DFT-PBEsol predicts that cubic Mg4 O8 Pb1 Sn1 in F-43m (remark: doubtful: it includes the strain energy of another functional's geometry) has a formation energy referenced to the Fd-3m phases of Mg2PbO4 and Mg2SnO4 of 3.508 meV/atom.